Computed values

Task: estimate the r²SCAN+rVV10 result for tetragonal Cd₃₁Hg₅Se₈Te₂₈ (space group P-4m2).
Answer: net magnetic moment μ 0.00 μB/atom